{"formula": "Ir₂Ti₂La", "sg": "No. 69", "xc": "HSE06", "near-Fermi-level density of states (DOS, window half-width ≈ 0.4 eV) [states/eV per atom]": 0.747}
{"formula": "Pt₃La₄O₈", "sg": "No. 139", "xc": "LDA", "near-Fermi-level density of states (DOS, window half-width ≈ 0.4 eV) [states/eV per atom]": 0.166}
{"formula": "Ta4Nb4NiPd3", "sg": "I4mm", "case": "at 3 GPa", "xc": "r2SCAN+SOC", "near-Fermi-level density of states (DOS, window half-width ≈ 0.4 eV) [states/eV per atom]": 0.746}
{"formula": "Si4Ge2SnC", "sg": "Cm", "xc": "SCAN+rVV10", "near-Fermi-level density of states (DOS, window half-width ≈ 0.4 eV) [states/eV per atom]": 0.152}
{"formula": "PtIr₂Cr₃Zr₆", "sg": "No. 65", "xc": "BLYP", "near-Fermi-level density of states (DOS, window half-width ≈ 0.4 eV) [states/eV per atom]": 0.799, "spin polarization near EF [%]": -38.16, "maximum site-projected spin moment [μ_B]": 1.131}
{"formula": "Ag₃Ti", "sg": "No. 194", "xc": "SCAN+rVV10", "near-Fermi-level density of states (DOS, window half-width ≈ 0.4 eV) [states/eV per atom]": 0.758, "spin polarization near EF [%]": 34.83, "maximum site-projected spin moment [μ_B]": 1.096, "mixing energy relative to Ti and Ag in the P63/mmc structure [meV atom⁻¹]": 99.80}
{"formula": "Mn₆Ta₃Zr₂Hf", "sg": "No. 65", "xc": "r2SCAN", "near-Fermi-level density of states (DOS, window half-width ≈ 0.4 eV) [states/eV per atom]": 0.729, "spin polarization near EF [%]": -51.28, "maximum phonon frequency at Γ (simulation cell) [1/cm]": 276.5, "maximum site-projected spin moment [μ_B]": 0.561, "energy of mixing ΔE_mix (reference states: HfTaMn₂ and ZrTaMn₂, both in space group P4/mmm) [meV atom⁻¹]": 0.514}
{"formula": "CuCrSi₂Te₆", "sg": "No. 146", "xc": "optPBE-vdW", "near-Fermi-level density of states (DOS, window half-width ≈ 0.4 eV) [states/eV per atom]": 0.513, "spin polarization near EF [%]": 1.96, "maximum site-projected spin moment [μ_B]": 2.904}
{"formula": "In₄ScLuS₈", "sg": "No. 12", "case": "-2% (010) biaxial strain", "xc": "r2SCAN+SOC", "near-Fermi-level density of states (DOS, window half-width ≈ 0.4 eV) [states/eV per atom]": 0.383, "E_strain [meV atom⁻¹]": 4.137, "mean in-plane stress (negative in compression) [GPa]": -1.347}
{"formula": "AlB2-type WB₂", "sg": "No. 191", "xc": "WC", "near-Fermi-level density of states (DOS, window half-width ≈ 0.4 eV) [states/eV per atom]": 0.435}
{"formula": "PdNbHf", "sg": "No. 129", "xc": "rSCAN", "near-Fermi-level density of states (DOS, window half-width ≈ 0.4 eV) [states/eV per atom]": 0.736}
{"formula": "AuTa₂", "sg": "No. 69", "xc": "rSCAN", "near-Fermi-level density of states (DOS, window half-width ≈ 0.4 eV) [states/eV per atom]": 0.624}
{"formula": "Sc2LiGa", "sg": "I4/mmm", "xc": "r2SCAN+rVV10", "near-Fermi-level density of states (DOS, window half-width ≈ 0.4 eV) [states/eV per atom]": 0.744}
{"formula": "In₂Fe", "sg": "No. 69", "case": "with the lattice vectors of FeSn₂", "xc": "HSE06", "near-Fermi-level density of states (DOS, window half-width ≈ 0.4 eV) [states/eV per atom]": 0.330, "maximum site-projected spin moment [μ_B]": 2.938}
{"formula": "GaVHf", "sg": "No. 129", "xc": "r2SCAN+D3(BJ)", "near-Fermi-level density of states (DOS, window half-width ≈ 0.4 eV) [states/eV per atom]": 0.772}
{"formula": "Nb₆C₂ON₃", "sg": "No. 8", "case": "+1.2% (001) biaxial strain", "xc": "r2SCAN+SOC", "near-Fermi-level density of states (DOS, window half-width ≈ 0.4 eV) [states/eV per atom]": 0.149, "E_strain [meV atom⁻¹]": 5.669, "mean in-plane stress (negative in compression) [GPa]": 6.387}
{"formula": "MnAu₂", "sg": "No. 12", "xc": "PBEsol", "near-Fermi-level density of states (DOS, window half-width ≈ 0.4 eV) [states/eV per atom]": 0.323, "spin polarization near EF [%]": -4.71, "maximum phonon frequency at Γ (simulation cell) [1/cm]": 217.3, "maximum site-projected spin moment [μ_B]": 3.861, "observed": "MnAu2 (tetragonal, I4/mmm): ordered moment 3.04 μB (for Mn, 290 K)"}
{"formula": "Al₄Rh₃Cu", "sg": "No. 229", "xc": "PBEsol", "near-Fermi-level density of states (DOS, window half-width ≈ 0.4 eV) [states/eV per atom]": 0.428, "VRH shear modulus G [GPa]": 46.21, "polycrystalline Young's modulus (Hill) [GPa]": 128.3, "maximum phonon frequency at Γ (simulation cell) [1/cm]": 338.8, "Poisson's ratio from the Hill-averaged bulk and shear moduli": 0.388}
{"formula": "TiSi4TaC6", "sg": "P3m1", "case": "+1.2% biaxial strain in the (10-10) plane", "xc": "N12", "remark": "doubtful: the average over energy may be far from the value at the Fermi level itself, and can even change the other way", "near-Fermi-level density of states (DOS, window half-width ≈ 0.4 eV) [states/eV per atom]": 0.184}
{"formula": "NbTaMoC₃", "sg": "No. 99", "xc": "HSE06", "near-Fermi-level density of states (DOS, window half-width ≈ 0.4 eV) [states/eV per atom]": 0.357}
{"formula": "PtPdCo₂", "sg": "No. 123", "xc": "PBEsol", "near-Fermi-level density of states (DOS, window half-width ≈ 0.4 eV) [states/eV per atom]": 1.183, "spin polarization near EF [%]": -63.29, "maximum phonon frequency at Γ (simulation cell) [1/cm]": 263.9, "maximum site-projected spin moment [μ_B]": 1.885}
{"formula": "NiCaBaSbO₆", "sg": "No. 216", "xc": "HSE06", "near-Fermi-level density of states (DOS, window half-width ≈ 0.4 eV) [states/eV per atom]": 0.126, "maximum phonon frequency at Γ (simulation cell) [1/cm]": 703.3}
{"formula": "CuPt₃Co₂", "sg": "No. 123", "xc": "r2SCAN", "near-Fermi-level density of states (DOS, window half-width ≈ 0.4 eV) [states/eV per atom]": 0.733, "spin polarization near EF [%]": -51.85, "maximum site-projected spin moment [μ_B]": 2.200}
{"formula": "Ga₂InSc₆S₃", "sg": "No. 12", "xc": "LDA", "near-Fermi-level density of states (DOS, window half-width ≈ 0.4 eV) [states/eV per atom]": 0.474}